Compound  Symmetry  Theory  Result
Zr-Ru-Bi compound Zr6RuBi2  P-62m, hexagonal  r²SCAN  partial DOS of Zr 4d states at EF per eV and Zr atom 1.03; partial DOS of Ru 4d states at EF per eV and Ru atom 0.81; partial DOS of Bi 6s states at EF per eV and Bi atom 0.007; partial DOS of Bi 6p states at EF per eV and Bi atom 0.079
barium indium gallium antimonide (Ba2InGa2Sb4)  C2/m, monoclinic  r2SCAN+rVV10  partial DOS of Sb 5p states at EF per eV and Sb atom 0.14
Ca-Ag-Au compound Ca3Ag3Au  R-3, rhombohedral  r²SCAN  partial DOS of Ca 3d states at EF per eV and Ca atom 0.36; partial DOS of Ag 4d states at EF per eV and Ag atom 0.022; partial DOS of Au 5d states at EF per eV and Au atom 0.039
terbium iron silicide (TbFe2Si2)  I4/mmm, tetragonal  r²SCAN  partial DOS of Tb 5d states at EF per eV and Tb atom 0.32; partial DOS of Fe 3d states at EF per eV and Fe atom 0.31; partial DOS of Si 3p states at EF per eV and Si atom 0.14
Y4Ag3Al  Pmm2  r²SCAN  partial DOS of Y 4d states at EF per eV and Y atom 1.15; partial DOS of Ag 4d states at EF per eV and Ag atom 0.050; partial DOS of Al 3p states at EF per eV and Al atom 0.67
scandium manganese carbide (Sc3MnC4)  Immm, orthorhombic  r²SCAN  partial DOS of Sc 3d states at EF per eV and Sc atom 0.24; partial DOS of Mn 3d states at EF per eV and Mn atom 0.52; partial DOS of C 2p states at EF per eV and C atom 0.15
Ni3AsS  Pmc2_1, orthorhombic  r²SCAN  partial DOS of Ni 3d states at EF per eV and Ni atom 0.83; partial DOS of As 4s states at EF per eV and As atom 0.072; partial DOS of As 4p states at EF per eV and As atom 0.37; partial DOS of S 3p states at EF per eV and S atom 0.53
barium rhodium hafnium oxide (Ba3Rh2HfO9)  P-3m1, trigonal  r²SCAN  partial DOS of Ba 5d states at EF per eV and Ba atom 0.091; partial DOS of Rh 4d states at EF per eV and Rh atom 2.04; partial DOS of Hf 5d states at EF per eV and Hf atom 0.059; partial DOS of O 2p states at EF per eV and O atom 0.38
sodium manganese chromium selenide (Na4Mn3CrSe8)  R-3m, rhombohedral  r²SCAN  partial DOS of Mn 3d states at EF per eV and Mn atom 0.43; partial DOS of Cr 3d states at EF per eV and Cr atom 0.10; partial DOS of Se 4p states at EF per eV and Se atom 0.44
Ti-V-Mo compound Ti3VMo  P2_1/m, monoclinic  r²SCAN  partial DOS of Ti 3d states at EF per eV and Ti atom 0.95; partial DOS of V 3d states at EF per eV and V atom 0.73; partial DOS of Mo 4d states at EF per eV and Mo atom 0.54
Y4PdTe2Se  P2/m, monoclinic  r2SCAN+rVV10  partial DOS of Y 4d states at EF per eV and Y atom 0.83; partial DOS of Pd 4d states at EF per eV and Pd atom 0.10; partial DOS of Te 5s states at EF per eV and Te atom 0.006; partial DOS of Te 5p states at EF per eV and Te atom 0.11; partial DOS of Se 4p states at EF per eV and Se atom 0.051
Y6SnAs2Se3  C2/m  r2SCAN+rVV10  partial DOS of Y 4d states at EF per eV and Y atom 0.47; partial DOS of Sn 5s states at EF per eV and Sn atom 0.003; partial DOS of Sn 5p states at EF per eV and Sn atom 0.21; partial DOS of As 4s states at EF per eV and As atom 0.003; partial DOS of As 4p states at EF per eV and As atom 0.064; partial DOS of Se 4p states at EF per eV and Se atom 0.065
TiSbTe4  C2/m  r2SCAN+rVV10  partial DOS of Ti 3d states at EF per eV and Ti atom 0.62; partial DOS of Sb 5s states at EF per eV and Sb atom 0.18; partial DOS of Sb 5p states at EF per eV and Sb atom 0.11; partial DOS of Te 5s states at EF per eV and Te atom 0.007; partial DOS of Te 5p states at EF per eV and Te atom 0.53
Hf-Zr-Ni-In compound HfZrNi4In2  P-6m2, hexagonal  r²SCAN  partial DOS of Hf 5d states at EF per eV and Hf atom 0.68; partial DOS of Zr 4d states at EF per eV and Zr atom 0.77; partial DOS of Ni 3d states at EF per eV and Ni atom 0.45; partial DOS of In 5s states at EF per eV and In atom 0.023; partial DOS of In 5p states at EF per eV and In atom 0.51
lanthanum magnesium antimonide (La6Mg5Sb)  Cmmm, orthorhombic  r²SCAN  partial DOS of La 5d states at EF per eV and La atom 1.15; partial DOS of La 4f states at EF per eV and La atom 0.099; partial DOS of Sb 5s states at EF per eV and Sb atom 0.016; partial DOS of Sb 5p states at EF per eV and Sb atom 0.21
La-Au-Sn-Bi compound La2Au4SnBi  P-3m1, trigonal  r²SCAN  partial DOS of Bi 6p states at EF per eV and Bi atom 0.43
La3WC3  Cmcm  r²SCAN  partial DOS of La 5d states at EF per eV and La atom 0.38; partial DOS of La 4f states at EF per eV and La atom 0.032; partial DOS of W 5d states at EF per eV and W atom 0.24; partial DOS of C 2p states at EF per eV and C atom 0.069
Y-Ag-In compound YAgIn5  P4/mmm, tetragonal  r²SCAN  partial DOS of Y 4d states at EF per eV and Y atom 0.51; partial DOS of Ag 4d states at EF per eV and Ag atom 0.081; partial DOS of In 5s states at EF per eV and In atom 0.12; partial DOS of In 5p states at EF per eV and In atom 0.28
Ca-Y-Ag-Ga compound CaYAg2Ga4  Amm2, orthorhombic  r²SCAN  partial DOS of Ca 3d states at EF per eV and Ca atom 0.26; partial DOS of Y 4d states at EF per eV and Y atom 0.60; partial DOS of Ag 4d states at EF per eV and Ag atom 0.053; partial DOS of Ga 4s states at EF per eV and Ga atom 0.039; partial DOS of Ga 4p states at EF per eV and Ga atom 0.23
VAsTe  Immm, orthorhombic  r²SCAN  partial DOS of V 3d states at EF per eV and V atom 0.49; partial DOS of As 4s states at EF per eV and As atom 0.024; partial DOS of As 4p states at EF per eV and As atom 0.15; partial DOS of Te 5s states at EF per eV and Te atom 0.008; partial DOS of Te 5p states at EF per eV and Te atom 0.22
Sr-Rh-Sn compound Sr2RhSn2  C2/m, monoclinic  r²SCAN  partial DOS of Sr 4d states at EF per eV and Sr atom 0.37; partial DOS of Rh 4d states at EF per eV and Rh atom 0.52; partial DOS of Sn 5s states at EF per eV and Sn atom 0.027; partial DOS of Sn 5p states at EF per eV and Sn atom 0.51
Ta3CrB8  P6/mmm  r²SCAN  partial DOS of Ta 5d states at EF per eV and Ta atom 0.49; partial DOS of Cr 3d states at EF per eV and Cr atom 0.45; partial DOS of B 2p states at EF per eV and B atom 0.085
Pt-Au-Sn compound PtAu2Sn3  R-3c, rhombohedral  r²SCAN  partial DOS of Pt 5d states at EF per eV and Pt atom 0.22; partial DOS of Au 5d states at EF per eV and Au atom 0.092; partial DOS of Sn 5s states at EF per eV and Sn atom 0.10; partial DOS of Sn 5p states at EF per eV and Sn atom 0.37
strontium copper phosphide (SrCu5P2)  Immm, orthorhombic  r²SCAN  partial DOS of Sr 4d states at EF per eV and Sr atom 0.38; partial DOS of Cu 3d states at EF per eV and Cu atom 0.12; partial DOS of P 3p states at EF per eV and P atom 0.36
titanium iron phosphide (Ti6FeP2)  P-62m, hexagonal  r²SCAN  partial DOS of Ti 3d states at EF per eV and Ti atom 0.70; partial DOS of Fe 3d states at EF per eV and Fe atom 1.01; partial DOS of P 3p states at EF per eV and P atom 0.043
La8InAl2  Immm  r²SCAN  partial DOS of La 5d states at EF per eV and La atom 1.01; partial DOS of La 4f states at EF per eV and La atom 0.12; partial DOS of In 5s states at EF per eV and In atom 0.027; partial DOS of In 5p states at EF per eV and In atom 0.47; partial DOS of Al 3p states at EF per eV and Al atom 0.37
strontium cobalt arsenide (SrCo2As2)  I4/mmm, tetragonal  r²SCAN  partial DOS of Sr 4d states at EF per eV and Sr atom 0.33; partial DOS of Co 3d states at EF per eV and Co atom 0.71; partial DOS of As 4s states at EF per eV and As atom 0.021; partial DOS of As 4p states at EF per eV and As atom 0.29
ScHfN2  P63/mmc  r²SCAN  partial DOS of Sc 3d states at EF per eV and Sc atom 0.56; partial DOS of Hf 5d states at EF per eV and Hf atom 0.28; partial DOS of N 2p states at EF per eV and N atom 0.081
Ti-Ta-Nb compound TiTaNb  Fmm2, orthorhombic  r²SCAN  partial DOS of Ti 3d states at EF per eV and Ti atom 1.44; partial DOS of Ta 5d states at EF per eV and Ta atom 1.04; partial DOS of Nb 4d states at EF per eV and Nb atom 1.07
Sc3IrGaAl2Ge2  Amm2, orthorhombic  r²SCAN  partial DOS of Sc 3d states at EF per eV and Sc atom 0.51; partial DOS of Ir 5d states at EF per eV and Ir atom 0.19; partial DOS of Ga 4s states at EF per eV and Ga atom 0.014; partial DOS of Ga 4p states at EF per eV and Ga atom 0.13; partial DOS of Al 3p states at EF per eV and Al atom 0.11; partial DOS of Ge 4s states at EF per eV and Ge atom 0.009
cobalt iron sulfide (Co3FeS4)  P-43m, cubic  r²SCAN  partial DOS of Co 3d states at EF per eV and Co atom 0.75; partial DOS of Fe 3d states at EF per eV and Fe atom 0.085; partial DOS of S 3p states at EF per eV and S atom 0.079
zirconium nickel silicide (ZrNi15Si4)  P4/mmm, tetragonal  r²SCAN  partial DOS of Zr 4d states at EF per eV and Zr atom 0.13; partial DOS of Ni 3d states at EF per eV and Ni atom 0.53; partial DOS of Si 3p states at EF per eV and Si atom 0.14